* monoclinic SrCO3 (P21/m), (010) slab, 5.1 Å thin film: TPSS (remark: doubtful: it includes the strain energy of another functional's geometry) E_surf 0.58 J m-2
* orthorhombic InBi3Te6 (Cmc21): optPBE-vdW theoretical width of the largest electronic gap close to EF 0.335 eV, theoretical gap between the highest occupied and lowest unoccupied levels 0.335 eV
* tetragonal AuNb8 (I4/mmm): DFT-PBEsol elastic constant C33 273.1 GPa, elastic constant C44 53.15 GPa, Poisson's ratio (Voigt–Reuss–Hill average) 0.371, polycrystalline longitudinal elastic wave velocity vl 5.129 km s⁻¹, isotropic aggregate VS 2.319 km s⁻¹, Debye temperature ΘD from the average sound velocity 300.1 K
* CaZnCdTeO6 (R3): TASK direction-averaged hole mass mh (harmonic mean) 2.686 m_e
* MnBr2 (P63mc), sheet, 2 layers: rev-vdW-DF2 IP 6.06 eV
* La4Cu3S4O4 (Fmm2), neutral O vacancy (site 1 of 2), 30-atom cell: DFT-HSE06 DOS within ~0.4 eV of EF 0.000 states/eV per atom
* tetragonal AlGa4Fe (I4/mcm), Cd on the Al site (CdAl), 1/4 substitution: DFT-r2SCAN DOS within ~0.4 eV of EF 0.419 states/eV per atom, spin polarization near the Fermi level -27.01 %, total spin moment ms of the cell 6.059 μ_B, maximum local spin moment 1.771 μ_B
* hexagonal AlZnHf4N2 (P-6m2): r2SCAN+SOC DOS within ~0.2 eV of EF 0.287 states/eV per atom